bare (110) face of molybdenum, reaction Mo(CO)6 → Mo(CO)5* + CO* at a full inhibitor layer of acetylacetone (enol) (bound by Hacac → C5H7O2* + ½ H2; 3.3 per nm²), 1.54 nm² cell by r²SCAN+rVV10 (remark: not checked against measurements) => adsorbed-product state energy with respect to the isolated reactants 0.59 eV
bare (0001) face of ruthenium, reaction [C4H7O]* + Hf(NMe2)4 → NMe2* + [C4H7O]Hf(NMe2)3* (Hf(NMe2)4 = tetrakis(dimethylamido)hafnium) at a full inhibitor layer of butanal (bound by butanal → C4H7O* + ½ H2; 3.8 per nm²), 1.57 nm² cell by r²SCAN+rVV10 (remark: not checked against measurements) => adsorbed-product state energy with respect to the isolated reactants -0.27 eV
methyl-terminated amorphous SiO$_{2}$ with residual OH (2.8 Si-CH$_{3}$ and 1.4 OH per nm²), a model of SiOCH, reaction OH* + CF3C2H4SH → C3H4F3S* + H2O, 1.45 nm² cell by rev-vdW-DF2//r²SCAN+rVV10 (remark: not checked against measurements; one patch of a glass that a learned potential made; the slab may have a lower form) => adsorbed-product state energy with respect to the isolated reactants 0.08 eV, reaction energy including product desorption, relative to the separated reactants 0.41 eV, reaction energy from the separated reactants to the separated products, with the surface annealed 0.28 eV, E$_{des}$ of the gaseous product 0.33 eV